Task: estimate the r²SCAN result for a (100) slab of cubic perovskite PaKO$_{3}$ (another cut) (remark: may be polar).
Answer: surface energy 1.4 J/m²

Q: What does r²SCAN give for a (100) slab of Ta$_{4}$ZnLiO$_{12}$ (No. 65)?
A: The surface energy is 0.6 J/m².

Q: What does PBE surface energies in the Wulff construction give for AuMg (B$_{2}$) (Mg richness: 0.3)?
A: The share of the leading facets is 89.6 %.

Q: What does GGA-PBE give for H–Si–CH2–Si–OCH3 dimers at +2% strain?
A: The strain and crowding energy is 0.16 eV per dimer and the ionisation energy is 3.58 eV.

Q: What does r²SCAN give for the (110) surface of AcGaSi (P213)?
A: The work function is 2.6 eV.

Q: What does r²SCAN+rVV10 give for ThNa$_{2}$P$_{2}$ (No. 164)?
A: The formation energy is -1.0 eV per atom.

Task: estimate the r²SCAN result for Al$_{4}$Cu$_{7}$Zr$_{4}$ (No. 215).
Answer: formation energy -0.4 eV per atom

Q: What does r²SCAN give for TmNi2In (Pmma)?
A: The volume is 17 Å³ per atom.